Simulation summary

1. La2Ni16Ga in R3m, (01-11) surface: r2SCAN surface energy per unit area 1.89 J m⁻²
2. defect chalcopyrite Ga2ZnTe4, (100) surface plane: r2SCAN+rVV10 surface energy per unit area 0.55 J m⁻²
3. Fe4YSi2 in Pnnm, orthorhombic, (130) surface plane: r2SCAN surface energy per unit area 1.89 J m⁻²
4. W2N3 in Cm, monoclinic, (021) surface plane: r2SCAN surface energy per unit area 2.52 J m⁻²
5. Ti3N2 in R-3c, (11-23) surface: r2SCAN surface energy per unit area 2.24 J m⁻²
6. FeNi3S4 in P-43m, cubic, (111) surface plane: r2SCAN surface energy per unit area 0.63 J m⁻²
7. TiHf2N2 in Immm, orthorhombic, (130) surface plane: r2SCAN surface energy per unit area 1.65 J m⁻²
8. Mn5Si3-type Y5Si3, (10-12) surface plane: r2SCAN surface energy per unit area 1.18 J m⁻²